DFT-r2SCAN gives the (11-26) surface of Ta2Mn3Al (R-3m) a γ$_{surf}$ of 2.62 J/m².
DFT-r2SCAN gives CaCeBiAuO$_6$ (Pm) an enthalpy of formation of -2.14 eV per atom.
DFT-r2SCAN predicts that Mg$_4$BeSi$_5$F$_{30}$ (P1) has a ρ$_{calc}$ of 3.07 g/cm³, an E$_{compound}$ − E$_{competing}$ phases of 26 meV per atom and a cohesive energy per atom of 5.06 eV per atom.
DFT-r2SCAN gives NbVMn6 (Pm) (remark: the magnetic order is undecided) a largest site-resolved magnetic moment of 3.59 μ_B, a μ_0M_s of 0.30 T and an absolute value of the spin polarization at E$_F$ of 10 %.
PBEsol+DMFT at 600 K with U = 5 eV, J = 0.7 eV and a fixed double counting predicts that YFe2AlC (Cmcm) (u: 5.0, j: 0.7, double counting: fixed, bands: pbesol, kelvin: 600) has a DMFT magnetic-ion character of the band-edge states (lesser of the two edge values, 0 if there is no gap or a broad band defines it) of 0.00 %.
r2SCAN+U gives Y$_2$VO$_5$ (P2$_1$2$_1$2$_1$) a K$_0$ of 157 GPa.
DFT-r2SCAN predicts that Mn2Co3Be20Al5 (I-4m2) has an atomic volume of 9.0 Å³/atom.
DFT-r2SCAN predicts that Gd$_2$MoO$_5$ (P4/m) (remark: the magnetic order is undecided) has a largest site-resolved magnetic moment of 6.88 μ_B, a μ_0M_s of 0.00 T and an energetic preference for ferromagnetism over the lowest-lying alternative ordering of -3 meV per magnetic atom.
DFT-r2SCAN predicts that TcAu$_2$Tl$_5$ (P$\bar{6}$) has a net magnetic moment μ of 0.00 μB per atom.
r2SCAN+U predicts that MnTiO4 (Cmmm) has a ρ$_{calc}$ of 4.68 g/cm³.
DFT-r2SCAN predicts that LaFe$_5$P$_3$ (P4mm) has a shear modulus of 49 GPa and a Young's modulus of 127 GPa.
r2SCAN+rVV10 gives Bi$_3$GaTe$_6$ (P3m1) an enthalpy of formation of -0.27 eV per atom.
DFT-HSE06 gives AgHgSiF$_7$ (I2$_1$2$_1$2$_1$) a calculated smallest valence-to-conduction band separation at the same k-point of 3.32 eV and a calculated band gap including spin-orbit coupling of 3.14 eV.
DFT-r2SCAN gives HfMnSiH (Pnma) (spin-paired calculation) a calculated VBM–CBM gap of 0.00 eV.
r2SCAN+rVV10 predicts that Ag$_2$MgSnSe$_4$ (I$\bar{4}$2m) has an enthalpy of formation of -0.55 eV per atom.
DFT-r2SCAN predicts that Mo$_3$Al$_4$B$_2$ (Cmcm) has a net magnetic moment μ of 0.00 μB per atom.
DFT-r2SCAN predicts that KTiCd$_5$ (P4/nmm) (remark: the magnetic order is undecided) has a net magnetic moment μ of 0.00 μB per atom.
DFT-PBEsol gives the (120) surface of Zr6Co2C5N (Pmmm) a WF of 3.72 eV.
DFT-r2SCAN predicts that MnAu$_6$Zn (C2/m) has a largest site-resolved magnetic moment of 4.29 μ_B, a μ_0M_s of 0.00 T, an absolute value of the spin polarization at E$_F$ of 0.00 % and an energetic preference for ferromagnetism over the lowest-lying alternative ordering of -5 meV per magnetic atom.
r2SCAN+U gives Sc$_2$GaTiO$_5$ (Cm) a ρ$_{calc}$ of 3.86 g/cm³ and a density of states at the Fermi level of 0.042 per eV per atom.
r2SCAN+rVV10 gives IrTaNbO$_7$ (P2$_1$/c) a ρ$_{calc}$ of 8.44 g/cm³, a cohesive energy per atom of 6.65 eV per atom and a density of states at the Fermi level of 0.186 per eV per atom.
DFT-PBEsol predicts that Tm$_2$OsTe (P6$_3$/mmc) has a K$_0$ of 86 GPa.
r2SCAN+U gives Cu$_5$MnGa$_6$O$_{13}$ (P$\bar{6}$m2) a net magnetic moment μ of 0.00 μB per atom.
the filling of voids (a learned potential's choice of filling) predicts that V$_5$O$_6$ (C2/m) (element: Li) has an incorporated Li content x (atoms/f.u.) of 1.
PBEsol+DMFT at 600 K with a fixed double counting predicts that TiNb4S8 (R3m) (double counting: fixed, bands: pbesol, kelvin: 600) has a DMFT magnetic-ion character of the band-edge states (lesser of the two edge values, 0 if there is no gap or a broad band defines it) of 0.00 %.
DFT-r2SCAN gives In$_2$AlO$_4$ (C2/m) an atomic volume of 15.6 Å³/atom.
the learned potential PET-MAD, at its own relaxed structure and not DFT's gives HfAg$_2$ (I4/mmm) an equilibrium volume predicted by a machine-learned interatomic potential of 18.43 Å³/atom, a MLFF-predicted E$_{form}$ after MLFF relaxation of -0.006 eV per atom and a machine-learned force field energy above the hull of competing phases at MLFF-optimised geometries of 67 meV per atom.
DFT-r2SCAN gives LaIn$_3$O$_6$ (Pmc2$_1$) an enthalpy of formation of -2.25 eV per atom.
DFT-r2SCAN gives Ag$_3$Sn$_6$As (Pmc2$_1$) an atomic volume of 24.1 Å³/atom.
r2SCAN+DMFT at 600 K with a fixed double counting, paramagnetic gives CrNiSi (Pnma) (double counting: fixed, bands: r2scan, kelvin: 600) an E$_g$ (DMFT, paramagnetic) of 0.0 eV, a long-time local moment from DMFT of 2.11 μ_B and a DMFT local moment μ$_{loc}$ (instantaneous) of 2.81 μ_B.
DFT-r2SCAN predicts that Na2CoO3 (Cmc21) has an enthalpy of formation of -1.45 eV per atom.
r2SCAN+U gives TlFeO2 (P2_1) a largest site-resolved magnetic moment of 3.69 μ_B, a μ_0M_s of 0.00 T and an energetic preference for ferromagnetism over the lowest-lying alternative ordering of -273 meV per magnetic atom.